First-principles data

[PBEsol] intermetallic PdNi5, (100)-cut slab, thickness ≈ 8 Å, indexed as {110} in the underlying cubic cell, Pt substituted for the outermost Ni: work function = 5.50 eV
[rev-vdW-DF2] TaMoS2Se2 (space group #187), substitutional Cl on the S site, 1 of 8 replaced: mean density of states in a window of roughly ±0.4 eV centred on EF = 0.343 states/eV per atom